Computed values

Q: What does rev-vdW-DF2//r2SCAN+rVV10 give for Si(NCO)4 adsorbed on amorphous SiO2 with 4.1×10¹⁴ OH/cm² (slab cell with a surface area of 1.45 nm²) (remark: not checked against measurements; one patch of a glass that a learned potential made; the reference surface relaxed to a lower form; the slab has a lower form)?
A: The energy of molecular adsorption, with negative values meaning bound is -0.95 eV.

Task: estimate the ωB97M-V//r2SCAN+rVV10 result for MoO2Cl2 adsorbed on a full inhibitor layer of dichlorodimethylsilane (bound by SiMe2Cl2 + H* → SiC2H6Cl* + HCl; 3.6 per nm²) on amorphous Al2O3 with 7.2×10¹⁴ OH/cm² (slab cell with a surface area of 1.11 nm²) (remark: not checked against measurements; one patch of a glass that a learned potential made; the slab has a lower form).
Answer: energy of molecular adsorption, with negative values meaning bound -0.47 eV

Task: estimate the optB88-vdW//r2SCAN+rVV10 result for Si3H8 adsorbed on clean p(2×2)-reconstructed Si(100) surface with asymmetric dimers (slab cell with a surface area of 1.18 nm²) (remark: not checked against measurements).
Answer: energy of molecular adsorption, with negative values meaning bound -0.90 eV

Task: estimate the optB88-vdW//r2SCAN+rVV10 result for HfCl4 adsorbed on a full inhibitor layer of acetic acid (bound by AcOH + NH2* → C2H3O2* + NH3; 4.3 per nm²) on a-Si3N4 surface bearing 4.3 NH2 groups and 4.3 NH groups per nm² (slab cell with a surface area of 1.16 nm²) (remark: not checked against measurements; one patch of a glass that a learned potential made; the slab has a lower form).
Answer: energy of molecular adsorption, with negative values meaning bound -1.75 eV

Task: estimate the rev-vdW-DF2//r2SCAN+rVV10 result for SiH2I2 adsorbed on bare TiN(100) (1.16 nm² cell) (remark: not checked against measurements).
Answer: energy of molecular adsorption, with negative values meaning bound -2.19 eV

Q: What does optB88-vdW//r2SCAN+rVV10 give for bis(ethylbenzene)molybdenum adsorbed on a full inhibitor layer of 3-hexyne (bound by hexyne → C6H9* + ½ H2; 3.4 per nm²), less one molecule per cell, on bare W(110) surface (slab cell with a surface area of 1.48 nm²) (remark: not checked against measurements; a structure isn't fully relaxed)?
A: The energy of molecular adsorption, with negative values meaning bound is -1.28 eV.

Q: What does optB88-vdW//r2SCAN+rVV10 give for bis(ethylcyclopentadienyl)ruthenium adsorbed on a full inhibitor layer of pentanenitrile (bound by BuCN → C5H8N* + ½ H2; 2.5 per nm²) on bare Ru(0001) surface (slab cell with a surface area of 1.57 nm²) (remark: not checked against measurements)?
A: The energy of molecular adsorption, with negative values meaning bound is -1.06 eV.

Q: What does ωB97M-V//r2SCAN+rVV10 give for H2 adsorbed on a full inhibitor layer of ethanol (bound by EtOH + OH* → C2H5O* + H2O; 4.1 per nm²) on amorphous TiO2 with 4.1 OH per nm² (1.46 nm² cell) (remark: r2SCAN+rVV10 missed its lab check on layers' densities and losses; one patch of a glass that a learned potential made)?
A: The energy of molecular adsorption, with negative values meaning bound is -0.11 eV.

Task: estimate the ωB97M-V//r2SCAN+rVV10 result for tetrakis(dimethylamido)hafnium adsorbed on a full inhibitor layer of trimethoxy(phenyl)silane (bound by SiPh(OMe)3 + H* → SiC8H11O2* + CH4O; 2.5 per nm²) on amorphous HfO2 with 6.7×10¹⁴ OH/cm² (slab cell with a surface area of 1.19 nm²) (remark: not checked against measurements; one patch of a glass that a learned potential made).
Answer: energy of molecular adsorption, with negative values meaning bound -0.98 eV

Task: estimate the optB88-vdW//r2SCAN+rVV10 result for HfCl4 adsorbed on a full inhibitor layer of (dimethylamino)trimethylsilane (bound by SiMe3(NMe2) → SiC5H14N* + ½ H2; 2.0 per nm²), less one molecule per cell, on bare Cu(100) surface (slab cell with a surface area of 1.01 nm²) (remark: not checked against measurements).
Answer: energy of molecular adsorption, with negative values meaning bound -1.48 eV

Q: What does optB88-vdW//r2SCAN+rVV10 give for MoO2Cl2 adsorbed on a full inhibitor layer of chlorotrimethylsilane (bound by SiMe3Cl → SiC3H9* + Cl*; 2.0 per nm²) on bare Mo(110) surface (slab cell with a surface area of 1.54 nm²) (remark: not checked against measurements; the inhibitors move aside, over an unknown barrier)?
A: The energy of molecular adsorption, with negative values meaning bound is -3.64 eV.

Q: What does rev-vdW-DF2//r2SCAN+rVV10 give for trichloro(cyclopentadienyl)hafnium adsorbed on hydroxylated m-ZrO2(-111) surface (4.5 bridging OH/nm²) (slab cell with a surface area of 1.33 nm²) (remark: not checked against measurements; includes a rearrangement of the surface)?
A: The energy of molecular adsorption, with negative values meaning bound is -2.46 eV.

Task: estimate the r2SCAN+rVV10 result for HfCl4 adsorbed on a full inhibitor layer of ethanol (bound by EtOH → C2H5O* + ½ H2; 5.4 per nm²), less one molecule per cell, on bare Co(0001) surface (slab cell with a surface area of 1.47 nm²) (remark: not checked against measurements; it binds more strongly between the inhibitors; the reference layer relaxed to a lower form).
Answer: energy of molecular adsorption, with negative values meaning bound -0.37 eV